Simulation summary

| Crystal | Space group | System | Theory | Remark | Result |
|---|---|---|---|---|---|
| KNO | Imm2 | (001) surface | r2SCAN+rVV10 | - | E_surf 0.15 J/m^2 |
| CsSbZn | P63/mmc | - | r2SCAN | - | ε∞ (r2SCAN) 9.32 |
| GaO5ScSi | Pnma | - | r2SCAN | - | net magnetic moment μ 0.00 μB/atom |
| As4Ga2SiZn | I-42m | light: sun, lifetime: 1, gap: HSE06, bands: semilocal | AMSET (on r2SCAN's bands) | - | μn in the cell 1566.4 cm2/V·s; hole mobility μp in the solar cell 313.0 cm2/V·s |
| Ge2MoO7 | P21 | - | r2SCAN+rVV10 | - | theoretical density 5.78 g/cm^3; energy relative to competing phases 41 meV per atom; cohesive energy of the solid 5.34 eV atom⁻¹ |
| BaNi2O6Si | P1 | - | r2SCAN+U | - | calculated band gap Eg 1.19 eV |
| Al6ON3 | P1 | - | r2SCAN | the magnetic order is undecided | net magnetic moment μ 0.10 μB/atom |
| HfMn3N5Sr | P4/nmm | - | r2SCAN | - | formation enthalpy -0.72 eV atom⁻¹ |
| Mg3ZnO4 | P-6m2 | (10-10) surface | r2SCAN | - | E_surf 1.21 J/m^2 |
| Sc2Se5Si | P63/mmc | - | r2SCAN+rVV10 | - | theoretical density 4.28 g/cm^3; energy relative to competing phases 156 meV per atom; cohesive energy of the solid 4.61 eV atom⁻¹ |
| Cs4SnTe4 | I-42m | temperature: 300, carriers: electrons, doping: 19 | AMSET in r2SCAN with spin-orbit coupling | - | n-type carrier mobility at 300 K computed with AMSET 0.0 cm2/V·s; n-type Seebeck coefficient S (10¹⁹ cm⁻³, 300 K, AMSET) -496 μV K⁻¹ |
| C2Mo7 | I4/mmm | - | r2SCAN | - | mean atomic volume 13.6 Å³/atom |